Calculated properties

GGA-PBEsol run on Ni2Se3 (space group #167), (0001) face, d_slab = 10.4 Å finished: work function = 5.1 eV
rVV10 run on ZrSn3S7Se (space group #1), neutral S vacancy (site 1 of 7), 24-atom cell, μi = μi(pure element) finished: formation energy = 1.4 eV
r²SCAN run on α-GeSe, Br dopant on a Se site, 1 out of 16 (remark: doubtful: it includes the strain energy of another functional's geometry) finished: substitution energy = 0.7 eV
GGA-PBEsol run on CrMoCN (space group #164), (11-20) face, d_slab = 4.1 Å finished: surface energy = 3.3 J/m2
HISS run on PbSn2S2Se (space group #36), (0 0 1) face, d_slab = 8.8 Å finished: ionization potential = 5.1 eV
HSE06+D3(BJ) run on HfTi2VSe8 (space group #10), free-standing 2D crystal, 2 monolayers finished: calculated band gap = 0.0 eV
HSE run on SrCaTi2O6 (space group I-42m) finished: electron effective mass = 0.74 m_e
r²SCAN run on Sc2ZnAl3 (space group #194), Sn dopant on a Zn site, 1 out of 6 finished: substitution energy = 0.4 eV